DFT results

- Pt18Sn12Sb24F [P1], no spin: r2SCAN meta-GGA E<sub>form</sub> -0.5 eV per atom
- Na<sub>2</sub>ZrO<sub>3</sub> (sodium zirconium oxide) [C2/c]: r2SCAN meta-GGA E<sub>form</sub> -2.8 eV per atom
- dufrénoysite (Pb<sub>2</sub>As<sub>2</sub>S<sub>5</sub>): r²SCAN+rVV10 E<sub>form</sub> -0.4 eV per atom
- CdZn<sub>15</sub>Si<sub>8</sub>O<sub>40</sub> [P1]: r2SCAN meta-GGA E<sub>form</sub> -1.9 eV per atom
- Zr6Cr7 [R-3m]: DFT (PBEsol) E<sub>form</sub> 0.1 eV per atom
- Rb3NaRu2O8 [P-3m1]: r²SCANh E<sub>form</sub> -1.4 eV per atom
- CaTaO2N [Pnma]: r2SCAN meta-GGA E<sub>form</sub> -2.6 eV per atom
- forsterite (dimagnesium silicate): DFT (PBEsol) E<sub>form</sub> -2.9 eV per atom [measured: formation enthalpy = -512.9 kcal/mol, or -3.177 eV/atom (forsterite, 298 K)]
- Na<sub>2</sub>Ni<sub>2</sub>B<sub>12</sub>O<sub>21</sub> [C2/c]: r2SCAN meta-GGA E<sub>form</sub> -2.4 eV per atom
- Cu2CdSnSe2S2 [C2]: r2SCAN meta-GGA E<sub>form</sub> -0.5 eV per atom
- ZrMn4Ni15 [P4/mmm]: r2SCAN meta-GGA E<sub>form</sub> -0.2 eV per atom
- Sc<sub>2</sub>GeO<sub>5</sub> [C2/c]: r²SCAN+rVV10 E<sub>form</sub> -3.1 eV per atom
- Cu<sub>2</sub>MgGeSe<sub>4</sub> [I-42m]: HSE06 hybrid DFT E<sub>form</sub> -0.6 eV per atom
- CdAlAsS [R3m]: r²SCAN+rVV10 E<sub>form</sub> -0.7 eV per atom
- Sr7Ti12SnO32 [Cm]: HSE06 hybrid DFT E<sub>form</sub> -3.1 eV per atom
- Ca6Pd5 [Immm]: r2SCAN meta-GGA E<sub>form</sub> -0.6 eV per atom
- Th<sub>3</sub>Si<sub>2</sub> [P4/mbm]: r2SCAN meta-GGA E<sub>form</sub> -0.7 eV per atom [measured: formation enthalpy = -284.9 kJ/mol (tetragonal, 298 K)]
- Pt<sub>7</sub>InSi<sub>2</sub> [I4/mmm]: r2SCAN meta-GGA E<sub>form</sub> -0.7 eV per atom
- Mn<sub>2</sub>Al<sub>5</sub> [P6<sub>3</sub>/mmc], no spin: r2SCAN meta-GGA E<sub>form</sub> -0.1 eV per atom
- CaCu5-type lanthanum pentanickel [P6/mmm]: r²SCAN+rVV10 E<sub>form</sub> -0.2 eV per atom [measured: formation enthalpy = -159 kJ/mol, or -0.275 eV/atom (298 K, aluminium solution calorimetry)]
- Ruddlesden-Popper Sr<sub>2</sub>MnO<sub>4</sub>: r2SCAN meta-GGA E<sub>form</sub> -2.8 eV per atom
- LaYbS<sub>3</sub> [Cmcm]: r²SCAN+rVV10 E<sub>form</sub> -2.3 eV per atom
- Y<sub>2</sub>Ru<sub>5</sub>Ga<sub>9</sub> [I4/mmm]: r2SCAN meta-GGA E<sub>form</sub> -0.6 eV per atom
- LiIr<sub>2</sub>O<sub>6</sub> [P321]: r2SCAN meta-GGA E<sub>form</sub> -1.0 eV per atom
- CdAu<sub>2</sub>SnSe<sub>3</sub>S [Cm]: r²SCAN+rVV10 E<sub>form</sub> -0.3 eV per atom
- Au<sub>6</sub>Zn<sub>8</sub>Sn [R-3]: r2SCAN meta-GGA E<sub>form</sub> -0.2 eV per atom
- RhCu2 [P-3m1]: r²SCAN+rVV10 E<sub>form</sub> 0.0 eV per atom
- Ba<sub>2</sub>La<sub>2</sub>O<sub>5</sub> [Cmce]: HSE06 hybrid DFT E<sub>form</sub> -3.0 eV per atom
- hexagonal Mn<sub>3</sub>Sn: r2SCAN meta-GGA E<sub>form</sub> 0.0 eV per atom
- La3YO6 [R-3]: r2SCAN meta-GGA E<sub>form</sub> -3.7 eV per atom
- HgBe<sub>15</sub>Se<sub>8</sub>S<sub>8</sub> [Fmm2]: r²SCANh E<sub>form</sub> -1.0 eV per atom
- FeCoAl<sub>2</sub> [P4/mmm]: r2SCAN meta-GGA E<sub>form</sub> -0.3 eV per atom